First-principles data

single hole in the corundum polymorph of Al$_{2}$O$_{3}$ subjected to +1% and 0% strains by VASP (tuned hybrid, single points) → energy gain upon self-trapping 0.781 eV, migration barrier 0.299 eV, optical ionization energy 2.83 eV